DFT results

Task: estimate the optB88-vdW result for YSiTe3 (space group P-31m) (remark: doubtful: it includes the strain energy of another functional's geometry).
Answer: heat of formation -0.8 eV/atom

Q: What does DFT-r2SCAN give for a thin (001)-oriented layer of TiPd2 (around 9 angstroms thick, outermost palladium swapped out for cobalt) (remark: doubtful)?
A: The magnetization M is 0.1 Bohr magnetons per atom.

Task: estimate the r2SCAN+D3(BJ)-ATM result for the (010) surface of CaP4 (space group P21/c) (10.3 Å film).
Answer: E_vac − E_VBM 4.6 eV

Q: What does DFT-HSE06 give for a (100)-oriented ordered In0.6Ga0.4Te0.6Se0.4 surface (space group I4/mmm) (8.3 Å thick film)?
A: The D(E) averaged from about 0.2 eV below to about 0.2 eV above E_F is 0.096 states/eV per atom.